Task: estimate the rev-vdW-DF2 result for AlI3 adsorbed on Al/Ni-terminated NiAl(110) precovered with 2.4 acac per nm² (1.64 nm² cell, acac: acetylacetonate) (remark: this method missed its lab check on clean surfaces; it may split as it lands).
Answer: adsorption energy (negative values indicate binding) -1.56 eV

Task: estimate the r²SCAN+rVV10 result for MeOH adsorbed on α-cristobalite SiO2(101) with 4.9 Cl per nm² (coverage 0.61 per nm², intact) (remark: not checked against measurements).
Answer: E_ads (negative for stable adsorption) -0.40 eV

Q: What does RPBE-D3//r²SCAN+rVV10 give for hexafluorobutadiene adsorbed on Ge(100)-(2×1), with one OH and one H on each dimer, and every OH on the same side of the row (non-dissociative adsorption, θ = 0.78 nm⁻²) (remark: not checked against measurements; at best metastable, as a reacted form is lower in r2SCAN+rVV10)?
A: The E_ads (negative for stable adsorption) is -0.31 eV.

Q: What does r²SCAN+rVV10//rev-vdW-DF2 give for a single I atom bound to the Al/Rh-terminated RhAl(110) slab already bearing 8.9 O adatoms per nm² (slab cell with a surface area of 1.01 nm²) (remark: the same calculation in rev-vdW-DF2 missed its lab check on clean surfaces; the surface itself rearranges; may include a further rebuilding of the surface)?
A: The adsorption energy (negative values indicate binding) is -2.70 eV and the change in E_ads with respect to the pristine surface (positive = less strongly bound) is 0.57 eV.

Task: estimate the optB88-vdW//rev-vdW-DF2 result for Al(C2H5)3 adsorbed on Br-precovered (5.7 nm⁻²) Al-terminated Al3Ta(110) (slab cell with a surface area of 1.4 nm²) (remark: the same calculation in rev-vdW-DF2 missed its lab check on clean surfaces; an adsorbed state may be short-lived).
Answer: adsorption energy (negative values indicate binding) -1.37 eV

Task: estimate the r²SCAN+rVV10//rev-vdW-DF2 result for MoO2I_ads on molybdenum (111) (remark: the same calculation in rev-vdW-DF2 missed its lab check; a pose with a barely broken bond is lower; some starts fell apart, so it may be short-lived).
Answer: adsorption energy (negative values indicate binding) -7.62 eV and formation energy w.r.t. Mo(s) + HI(g) + H2O(g) + H2(g) -5.72 eV

Task: estimate the r²SCAN+rVV10//rev-vdW-DF2 result for atomic I adsorbed on Si-terminated tetragonal MoSi2(112) precovered with 6.5 I per nm² (1.24 nm² cell) (remark: the same calculation in rev-vdW-DF2 missed its lab check on clean surfaces; the surface itself rearranges; the layer rearranges into a higher form than its reference, and a lower one may exist; the layer has a lower arrangement that the search missed).
Answer: adsorption energy (negative values indicate binding) -1.91 eV and change in E_ads with respect to the pristine surface (positive = less strongly bound) 0.88 eV

Q: What does RPBE//rev-vdW-DF2 give for HCHO on Ru(0001) with 2.9 TMM nm⁻² preadsorbed (1.02 nm² cell, tmm: trimethylenemethane) (remark: the same calculation in rev-vdW-DF2 missed its lab check on clean surfaces)?
A: The adsorption energy (negative values indicate binding) is 0.19 eV and the change in E_ads with respect to the pristine surface (positive = less strongly bound) is 0.78 eV.

Task: estimate the rev-vdW-DF2//r²SCAN+rVV10 result for W(NtBu)2(NMe2)2 adsorbed on fluorinated bixbyite In2O3(111), with 3.4 bridging F per nm² (non-dissociative adsorption, θ = 0.56 nm⁻²) (remark: not checked against measurements; a bond of the surface opens).
Answer: E_ads (negative for stable adsorption) -1.66 eV

Q: What does ωB97M-V//r²SCAN+rVV10 give for O3 on Cl- and NH-terminated β-Si3N4(0001) (6.0 and 6.0 per nm², respectively) (non-dissociative adsorption, θ = 0.67 nm⁻²) (remark: not checked against measurements; at best metastable, as a reacted form is lower in r2SCAN+rVV10)?
A: The E_ads (negative for stable adsorption) is -0.17 eV.

Task: estimate the rev-vdW-DF2//r²SCAN+rVV10 result for SiMe3(NMe2) adsorbed on GaN(10-10), with one F on each top Ga and one H on each top N (non-dissociative adsorption, θ = 1.01 nm⁻²) (remark: not checked against measurements).
Answer: E_ads (negative for stable adsorption) -0.57 eV

Task: estimate the RPBE//rev-vdW-DF2 result for CH3CCH on Al/Ru-terminated RuAl(110) (remark: the same calculation in rev-vdW-DF2 missed its lab check).
Answer: adsorption energy (negative values indicate binding) -2.11 eV and ΔE_form (ref. CH4(g) and H2(g)) 2.86 eV

Q: What does r²SCAN+rVV10//rev-vdW-DF2 give for Si2H6* on Si-terminated tetragonal WSi2(112) precovered with 14.5 Si*/nm² (slab cell with a surface area of 1.24 nm²) (remark: the same calculation in rev-vdW-DF2 missed its lab check on clean surfaces; the surface itself rearranges; the layer rearranges into a lower form than its reference; an adsorbed state may be short-lived; the search may have missed a lower arrangement of the layer)?
A: The adsorption energy (negative values indicate binding) is -0.66 eV and the change in E_ads with respect to the pristine surface (positive = less strongly bound) is -0.27 eV.

Task: estimate the r²SCAN+rVV10//rev-vdW-DF2 result for Ti(CH3)Cl3 on Al-terminated Al3Ti(110) (remark: the same calculation in rev-vdW-DF2 missed its lab check).
Answer: adsorption energy (negative values indicate binding) -2.34 eV and formation energy w.r.t. Ti(s) + CH4(g) + HCl(g) + H2(g) -5.49 eV

Q: What does rev-vdW-DF2 give for atomic Br on Si-terminated NbSi2(10-12) with 6.5 Br per nm² preadsorbed (slab cell with a surface area of 1.53 nm²) (remark: this method missed its lab check on clean surfaces; the surface itself rearranges)?
A: The adsorption energy (negative values indicate binding) is -2.43 eV and the change in E_ads with respect to the pristine surface (positive = less strongly bound) is 0.84 eV.

Q: What does ωB97M-V//r²SCAN+rVV10 give for SiMe3Cl adsorbed on hydroxylated tetragonal SrTiO3(001), SrO-ended, with 3.3 OH that bridge two Sr and 3.3 lattice OH per nm² (coverage 0.83 per nm², intact) (remark: not checked against measurements; the real surface's reconstruction is left out; the surface is metastable, as it has a lower form; at best metastable, as a reacted form is lower in r2SCAN+rVV10)?
A: The E_ads (negative for stable adsorption) is -0.62 eV.

Task: estimate the rev-vdW-DF2 result for RuO4 adsorbate on the clean (100) surface of copper (non-dissociative adsorption, θ = 0.99 nm⁻²) (remark: the same calculation in r2SCAN+rVV10 missed its lab check).
Answer: E_ads (negative for stable adsorption) -2.68 eV

Task: estimate the rev-vdW-DF2//r²SCAN+rVV10 result for CO2(ads) on surface-fluorinated wurtzite-structure ZnO(10-10) with 11.9 F per 100 Å² (non-dissociative adsorption, θ = 0.75 nm⁻²) (remark: not checked against measurements; the surface is metastable, as it has a lower form).
Answer: E_ads (negative for stable adsorption) -0.21 eV

Task: estimate the r²SCAN+rVV10//rev-vdW-DF2 result for SiH3N(CH3)2 adsorbed on Ru/Si-terminated CsCl-type RuSi(110) precovered with 4.1 N(CH3)2 per nm² (slab cell with a surface area of 0.97 nm²) (remark: the same calculation in rev-vdW-DF2 missed its lab check on clean surfaces; the surface itself rearranges; the layer rearranges into a higher form than its reference, and a lower one may exist; a pose with a barely broken bond is lower; an adsorbed state may be short-lived).
Answer: adsorption energy (negative values indicate binding) -1.09 eV

Q: What does RPBE//rev-vdW-DF2 give for C2H4 on Al-terminated Ni2Al3(10-11) (remark: the same calculation in rev-vdW-DF2 missed its lab check)?
A: The adsorption energy (negative values indicate binding) is -1.17 eV and the ΔE_form (ref. CH4(g) and H2(g)) is 1.26 eV.

Task: estimate the optB88-vdW//rev-vdW-DF2 result for CH3NH2 adsorbed on Al/Cu-terminated η2-CuAl(001) (axes b < c < a) (remark: the same calculation in rev-vdW-DF2 missed its lab check).
Answer: adsorption energy (negative values indicate binding) -1.38 eV and ΔE_form with CH4, NH3 and H2 gases as the energy reference -0.36 eV

Task: estimate the r²SCAN+rVV10 result for BCl3 adsorbed on a bare IrO2(110) slab (non-dissociative adsorption, θ = 0.83 nm⁻²) (remark: this method missed its lab check; the thin slab distorts; at best metastable, as a reacted form is lower in r2SCAN+rVV10).
Answer: E_ads (negative for stable adsorption) -2.37 eV

Task: estimate the RPBE//rev-vdW-DF2 result for RhF6 adsorbed on Rh(111) precovered with 9.9 H per nm² (1.01 nm² cell) (remark: the same calculation in rev-vdW-DF2 missed its lab check on clean surfaces).
Answer: adsorption energy (negative values indicate binding) -2.81 eV and change in E_ads with respect to the pristine surface (positive = less strongly bound) 0.25 eV

Q: What does rev-vdW-DF2//r²SCAN+rVV10 give for MoCl5 adsorbed on 4H-SiC(0001), with one H on each top Si atom (coverage 1.02 per nm², intact) (remark: not checked against measurements; the gap nearly closes, so it's sensitive to the cell and method)?
A: The E_ads (negative for stable adsorption) is -0.35 eV.

Q: What does RPBE-D3//r²SCAN+rVV10 give for AlMe2(OiPr) adsorbed on aminated monoclinic HfO2(001), with 3.8 bridging NH2 and 3.8 bridging OH per nm² (non-dissociative adsorption, θ = 0.95 nm⁻²) (remark: not checked against measurements; counts from the monomer, though the vapour can be largely dimers; the surface is metastable, as it has a lower form)?
A: The E_ads (negative for stable adsorption) is -1.99 eV.

Task: estimate the optB88-vdW//rev-vdW-DF2 result for SiCl4 adsorbed on Si-terminated Mo3Si(110) precovered with 5.9 Si per nm² (1.35 nm² cell) (remark: the same calculation in rev-vdW-DF2 missed its lab check on clean surfaces).
Answer: adsorption energy (negative values indicate binding) -0.53 eV and change in E_ads with respect to the pristine surface (positive = less strongly bound) 0.01 eV

Task: estimate the r²SCAN+rVV10//rev-vdW-DF2 result for [CH3][N]1[SiH]2[N]([CH3])[C]12[CH3] adsorbed on Ni/Si-terminated NiSi(010) (axes b < a < c) (remark: the same calculation in rev-vdW-DF2 missed its lab check; a pose with a barely broken bond is lower; some starts fell apart, so it may be short-lived).
Answer: adsorption energy (negative values indicate binding) -3.78 eV and ΔE_f [CH4(g)/NH3(g)/SiH4(g)/H2(g) reference] 2.43 eV

Q: What does optB88-vdW//rev-vdW-DF2 give for atomic Cl on Ni2Si(100) (δ phase, axes b < a < c, Ni-terminated) precovered with 7.6 O per square nanometre (slab cell with a surface area of 1.05 nm²) (remark: the same calculation in rev-vdW-DF2 missed its lab check on clean surfaces; the surface itself rearranges; the layer has a lower arrangement that the search missed; may include a further rebuilding of the surface)?
A: The adsorption energy (negative values indicate binding) is -3.44 eV.

Q: What does r²SCAN+rVV10//rev-vdW-DF2 give for Al(C2H5)Br2 adsorbed on Al-terminated D023-ZrAl3(110) (remark: the same calculation in rev-vdW-DF2 missed its lab check)?
A: The adsorption energy (negative values indicate binding) is -2.20 eV and the formation energy w.r.t. Al(s) + HBr(g) + CH4(g) + H2(g) is -2.86 eV.

Task: estimate the optB88-vdW//rev-vdW-DF2 result for Ir(CH2CHCH2)3 adsorbed on Ir(211) already carrying 2.2 CH2CHCH2 adsorbates per square nanometre (slab cell with a surface area of 1.82 nm²) (remark: the same calculation in rev-vdW-DF2 missed its lab check on clean surfaces).
Answer: adsorption energy (negative values indicate binding) -2.48 eV and change in E_ads with respect to the pristine surface (positive = less strongly bound) 2.84 eV

Task: estimate the RPBE//rev-vdW-DF2 result for H2 on Al/Sc-terminated Al3Sc(111) with 8.6 preadsorbed CH3 per nm² (slab cell with a surface area of 1.16 nm²) (remark: the same calculation in rev-vdW-DF2 missed its lab check on clean surfaces).
Answer: adsorption energy (negative values indicate binding) 0.02 eV

Q: What does r²SCAN+rVV10 give for C2H6 on Si(100)(2×1) with a single NH2 and a single H on each dimer, the NH2 groups aligned on one side of the row (non-dissociative adsorption, θ = 0.85 nm⁻²) (remark: not checked against measurements)?
A: The E_ads (negative for stable adsorption) is -0.22 eV.